Computed values

- amorphous InGaZnO4 with a low mass density of 5.53 g cm⁻³, O atom (bonded to 1 Ga and 2 Zn; 3.61 Å from the defect) at an O vacancy (charge +2; the missing O was bonded to 2 In and 1 Ga; nearest metals In at 2.1 Å, In at 2.5 Å, Ga at 2.6 Å, Ga at 3.2 Å and Zn at 3.6 Å): r²SCAN (remark: such values missed their lab check; a learned potential made the glass; includes a lasting rearrangement of the glass) quadrupole coupling C_Q of ¹⁷O 5.58 MHz, field-gradient asymmetry η 0.41